DFT results

Si-I, fluorine–tin complex (F(i)–Sn(Si)), charge 0, spin 1/2, about Cs symmetry, nucleus: Si with 4 Si at 2.33 to 2.36 Å, 5.42 Å from the atom with the most spin, mean of 2 alike | HSE06 hybrid DFT (remark: this charge is never the stable one; probably depends on the cell's size; the isotropic part lacks core polarization) | ²⁹Si isotropic hyperfine coupling constant: -38.6 MHz | silicon-29 dipolar hyperfine coupling constant (A∥ − A_iso)/2: -1.76 MHz